Calculated properties

## NaCuMn3Se4 (space group Cm)
r2SCAN meta-GGA results
computed direct band gap: 1.67 eV